## Ti–N bond breaking by H$_2$PO$_4$⁻(aq) in the Ti(OH)$_3$-NHTi(OH)$_3$ cluster model of an oxidized Ti nitride surface, 3 additional explicit waters, etchant concentration 1 mol/L, via initial coordination of the entering group to the metal
ωB97M-V/SMD//B3LYP-D4 results
remark: this method missed its lab check; a lower path may exist; another path, with a much lower barrier, may be taken instead; the metal has fewer neighbors than in many solids, so may react far more easily than its film; the metal may hold too few waters; ωB97M-V's barriers on metals are below measured ones; forms with a further bridge, which can be much lower, were left out
gas-phase electronic contribution to the activation free energy at 25 °C: 4.3 kJ/mol
implicit-solvent correction to the activation free energy at 25 °C: 49.8 kJ/mol
ZPE contribution to ΔG‡ at 25 °C: -12.2 kJ/mol
thermal enthalpy contribution to ΔG‡ at 25 °C: 2.7 kJ/mol
entropy term (-TΔS) of the free energy barrier at 25 °C: -8.4 kJ/mol

## niobium subnitride (Nb$_2$N) (#162), vacancy-mediated migration of Li, replacing niobium, with a niobium-site vacancy as its partner
PBEsol on r2SCAN geometries results
remark: not checked against measurements
solute–vacancy binding energy (positive = attractive): 0.32 eV

## S diffusion in fcc Ir (bulk)
DFT (r2SCAN) results
remark: this method missed its lab check
activation energy for diffusion (including any defect formation energy): 2.72 eV

## hydroxylated α-cristobalite SiO$_2$(101) (single silanols, 4.9 OH/nm²), band of the Si-O stretch of OH bonded to Si and Ta (mixed with the Si-O stretch of OH bonded to Si; one mode per cell) at the reacting site before the step Ta-O-H* + HfCl4 → Ta-O-HfCl3* + HCl (earlier: TaCl5 binds at O-H and loses Cl as HCl, then H2O replaces the grafted group's Cl with OH, releasing HCl (four times)), cell area 1.6 nm²
DFT-PBEsol results
remark: not checked against measurements
absolute IR intensity A per cell (E-field perpendicular to the surface): 36 km/mol

## antipolar Pbca-Hf$_{0.25}$Zr$_{0.75}$O$_2$ with 12.5% of the host cations replaced by gadolinium and 3.12% of the oxygen sites left vacant to compensate, fully relaxed, single Zr$_{21}$Hf$_7$Gd$_4$O$_{62}$ SQS
DFT (LDA) results
remark: not checked against measurements
smallest pseudocubic lattice constant: 5.050 Å
middle pseudocubic lattice parameter: 5.096 Å
longest edge of the pseudocubic cell: 5.189 Å

## aqueous conversion of [Zr(C4H5NO4)(OH)2(H2O)2] (distorted pentagonal bipyramidal, singlet, ligand bound by 1 amine N and 2 carboxyl O) to [Zr(C4H5NO4)(OH)2(H2O)] (octahedral, singlet, ligand bound by 1 amine N and 2 carboxyl O), balanced by liquid water; ligand, in any protonation state: L-aspartate
r2SCAN-D4/SMD//B3LYP-D4 with no outer waters results
remark: not checked against measurements
standard Gibbs free energy change at 25 °C: -0.4 kJ/mol

## substitutional B on the Zr site in amorphous ZrB$_2$, sample mean, one value per site
PBEsol on r2SCAN geometries results
remark: not checked against measurements; a learned potential made the glass
substitutional energy with respect to bulk boron and bulk zirconium: 3.77 eV

## CH3 adsorbed on Si-terminated NiSi2(111) precovered with 5.2 CH3 per nm², surface cell area 1.15 nm²
rev-vdW-DF2 results
net adsorbate charge (Bader partitioning of the electron density): -0.63 e
Δφ on adsorption: -0.11 eV
highest harmonic vibrational frequency of the adsorbate: 3031 1/cm

## β-gallia (#12), C$_{\mathrm{O}}$–S$_{\mathrm{O}}$ complex, charge +1, spin 1/2, on the O site with 3 Ga at a mean 1.91 Å and the O site with 3 Ga at a mean 1.91 Å, about C1 symmetry, nucleus: C with 1 S at 1.75 Å and 2 Ga at 1.94 to 2.02 Å, part of the defect and with the most spin
hybrid DFT (HSE06) results
remark: this charge is never the stable one
smallest-magnitude principal value of the ¹³C hyperfine tensor: 19.8 MHz
A(¹³C) principal value (second largest in magnitude): 20.8 MHz
¹³C hyperfine tensor eigenvalue with the largest absolute value: 201 MHz
core-polarization contribution to the ¹³C isotropic hyperfine coupling constant: -70.1 MHz

## O_i near the a-Al$_2$O$_3$/a-SiO$_2$ interface, located 3.4 Å inside the amorphous Al$_2$O$_3$ layer from interface 1, coordinated by 1 O + 1 Si at charge +1 and by 2 Si at charge -2
HISS results
remark: one site in one model; shallow levels aren't counted; includes a wider rearrangement of the stack; the defect moves or rebonds away from this site; its depth differs with its charge
most stable defect charge state with the Fermi energy at the amorphous Al$_2$O$_3$ valence-band edge: 1 e
stable charge state at the CBM of amorphous Al$_2$O$_3$: -2 e

## zircon-type ZrSiO$_4$, V$_{\mathrm{O}}$–V$_{\mathrm{O}}$ complex, charge -3, spin 1/2, about C1 symmetry, nucleus: O with 1 Si at 1.61 Å and 2 Zr at 2.18 to 2.42 Å, 3.73 Å from the atom with the most spin
DD-PBE0 on HSE06 geometries results
Fermi contact hyperfine coupling a$_{iso}$ of ¹⁷O: -6.41 MHz
electron–nuclear dipolar coupling constant T for ¹⁷O (A∥ = A$_{iso}$ + 2T): -1.10 MHz
Voronoi atomic spin population ρ: 0.020 electrons

## bare a-InGaZnO$_4$ (amorphous InGaZnO$_4$) surface, band of the antisymmetric deformation of CH3 bonded to Ga (mixed with the antisymmetric deformation of CH3 bonded to Al; 2 modes per cell) at the reacting site before the step AlMe2* → AlMe* + Me* (earlier: AlMe3 monomer dissociates at its bond to Me), cell area 1.2 nm²
r2SCAN+rVV10 results
remark: such values missed their lab check in r2SCAN+rVV10; one small patch, and a learned potential made the glass
intensity-weighted average harmonic wavenumber: 1441 1/cm
harmonic wavenumber with deuterium substituted for hydrogen: 1041 1/cm

## amorphous Si2N2O with 1.7 NH2, 3.4 OH and 3.4 NH per nm², etch step (*N)(*O)2Si(NH2) + HF(g) + H2O(g) → (*N)(*O)2SiF + H2O(g) + NH3(g) (HF replacing NH2, with H2O as the proton's relay), at the Si that starts bonded to O at 1.63, O at 1.64, N at 1.71 and N at 1.72 Å, whose 1.71 Å bond breaks, 1.18 nm² cell
rev-vdW-DF2//r2SCAN+rVV10 results
remark: r2SCAN+rVV10 missed its lab check on barriers; its edge-sharing tetrahedra may be unusually reactive; one patch of a glass that a learned potential made; one site of one small amorphous model; the surface is metastable, as it has a lower form
reaction barrier measured from the adsorbed initial state: 0.66 eV

## interstitial Mg in amorphous Ga$_2$O$_3$, q = +2, cell-to-cell mean
DD-PBE0 on r2SCAN geometries results
remark: not checked against measurements; a learned potential made the glass; a lower path may be missing
E$_m$ for migration 10 Å away from the lowest-energy site: 2.88 eV

## GeSe$_2$ in non-crystalline form, reaction Se-Se + HCl → Se-Cl + H-Se of one molecule with one Se-Se bond, one bond chosen as typical (2.35 Å), attacked Se coordinated by 1 Se and 1 Ge, leaving Se by 1 Se and 1 Ge, angle to the bond 96°
r2SCAN+rVV10 results
remark: barely checked against measurements; a learned potential made the glass; other bonds change too; probably about 0.2 eV too low, to judge by coupled cluster on molecules; the highest of 2 saddles; the attacked bond doesn't fully break
saddle-point energy (isolated molecule + pristine glass taken as zero): 1.32 eV
activation energy E$_a$ from the lowest-energy pre-reaction state at the bond: 1.57 eV

## Mo(PF$_3$)$_6$ on the Mo/Si-terminated (110) surface of tetragonal MoSi$_2$
r2SCAN+rVV10//rev-vdW-DF2 results
remark: the same calculation in rev-vdW-DF2 missed its lab check on binding energies
ΔG$_{ads}$ (harmonic approximation, 200 °C, 10 Pa): 0.62 eV
ΔG$_{ads}$ (harmonic approximation, 300 °C, 10 Pa): 0.89 eV
ΔG$_{ads}$ (harmonic approximation, 400 °C, 10 Pa): 1.17 eV

## bare NiAl(110), F atom (bonded to C; one of 6 alike) of intact adsorbed hexafluoroacetylacetone (enol), coverage 1.08 per nm²
RPBE ΔSCF on r2SCAN+rVV10 geometries results
remark: not checked against measurements
core-level F 1s binding-energy shift (relative to F bonded to C in gaseous Hhfac, a mean over 6 such atoms, after adding the adsorbate-free surface's work function): -2.18 eV

## gas-phase dissociative ionization e⁻ + AlH(NMe2)2 → AlH(NMe2) + NMe2⁺ (rearranged) + 2 e⁻
PBE0-D3(BJ)//ωB97X-D3(BJ) results
remark: not checked against measurements
thermodynamic threshold energy at 0 K: 9.57 eV

## Si$_3$N$_4$ (amorphous, surface NH$_2$: 4.3 nm⁻², surface NH: 4.3 nm⁻²), etch step (*N)2(*NH)Si(OH) + H2O(g) → (*N)2Si(OH)2···*NH2 (H2O adding across the Si-N back bond (to *NH), with a neighbouring group of the surface as the proton's relay), at the reacting Si, whose initial neighbours O, N, N and N sit at 1.64, 1.71, 1.79 and 1.86 Å, lateral cell area 1.16 nm²
r2SCAN+rVV10 results
remark: not checked against measurements; its edge-sharing tetrahedra may be unusually reactive; one patch of a glass that a learned potential made; one site of one small amorphous model; other bonds change too; the surface is metastable, as it has a lower form
product energy minus the sum of the isolated reactant energies: -2.54 eV

## Al(C$_2$H$_5$)$_2$F adspecies on the Al termination of Ni$_2$Al$_3$(10$\bar{1}$1)
r2SCAN+rVV10//rev-vdW-DF2 results
remark: the same calculation in rev-vdW-DF2 missed its lab check on binding energies
ΔG$_{ads}$ (harmonic approximation, 200 °C, 10 Pa): -0.69 eV
ΔG$_{ads}$ (harmonic approximation, 300 °C, 10 Pa): -0.42 eV
ΔG$_{ads}$ (harmonic approximation, 400 °C, 10 Pa): -0.14 eV

## rutile germanium oxide, Cr$_{\mathrm{Ge}}$ defect, charge 0, spin 1, about D2h symmetry, nucleus: Ge with 6 O at 1.88 to 1.92 Å, 3.43 Å from the atom with the most spin, mean of 4 alike
r2SCAN on HSE06 geometries results
remark: the isotropic part lacks core polarization
isotropic component of the germanium-73 hyperfine tensor: -2.09 MHz
⁷³Ge anisotropic hf coupling A$_{aniso}$ (A∥ = A$_{iso}$ + 2A_aniso): -0.13 MHz

## H-terminated Si(100)-(2×1) (one H per dimer atom), band of the bend of SiH bonded to three Si (10 modes per cell) at the reacting site before the step Si-H* + MoOCl4 → Si-MoOCl3* + HCl, cell area 1.2 nm²
rev-vdW-DF2 results
remark: not checked against measurements
absolute IR intensity A per cell (E-field perpendicular to the surface): 1.1 km/mol

## reaction TiCl$_2$* + H* → TiCl* + HCl* on the Si/Ti-terminated Ti$_5$Si$_3$(0001) surface
rev-vdW-DF2 results
remark: this method puts whole depositions too far uphill; the program warned about an electronic state
Δ$_r$E for separately adsorbed species: 3.18 eV

## tetragonal strontium titanium oxide (#140), Ag$_{\mathrm{Ti}}$ defect, charge -2, spin 1/2, about Ci symmetry, nucleus: Ti with 6 O at 1.80 to 2.02 Å, 3.89 Å from the atom with the most spin, mean of 2 alike
PBEsol on HSE06 geometries results
remark: some of the distortion may be the host's own
Voronoi atomic spin population ρ: 0.014 electrons